Calculated properties

compound  space group  system  theory  largest shift of a host atom [Å]
Mg2TiGeO6  R3  neutral Ti interstitial, 40-atom cell  DFT-LDA  0.420